Experimentally, In (I4/mmm) has a resistivity of 8.33 μΩ cm (in the basal plane, 298 K), a resistivity of 8 μΩ cm (tetragonal, single crystal, along c, 298 K) and an electron–phonon coupling constant of 0.834 (fct, tunnelling spectroscopy). In in #139 was studied in DFT-r2SCAN, where its ab-plane electron-phonon resistivity at 300 K equals 10.27 uOhm cm, its phonon-limited resistivity along the c axis at 300 K equals 11.09 uOhm cm, its electron-phonon coupling parameter equals 1.194 and its electron mean free path at 300 K equals 7.282 nm.

Within DFT-r2SCAN, CaScSb in #139 is found to have a formation energy from the elements of -1.0 eV per atom.

Within r2SCAN+D3(BJ), NaLaHfO4 in P4/nmm (remark: doubtful) is found to have a hole eff. mass (directional harmonic avg.) of 6.718 m_0.

Within DFT-r2SCAN, SrCuSF in #129 is found to have a formation energy from the elements of -2.3 eV per atom.